formula	symmetry	case	functional	remark	formation energy [eV]
CdSnO₂	Pm	V_Cd× defect (site 3 of 3), 24-atom supercell, referenced to the pure elements	r²SCAN	doubtful: it includes the strain energy of another functional's geometry	1.0
Sc₃IrO₇	C222₁	V_O× defect (site 4 of 5), 44-atom supercell, referenced to the pure elements	GGA-PBEsol	not the ground state; doubtful: the cells may be in different spin or electronic states, so their differences needn't come from the stated change	2.0
HgZn₄Se₂Te₃	Cm	Hᵢ× defect, 30-atom supercell, referenced to the pure elements	r²SCAN	-	1.6
Mo₉Pt₂Ag	P2/m	Ag_Pt× defect, 24-atom supercell, referenced to the pure elements	r²SCAN+D3(BJ)	-	2.1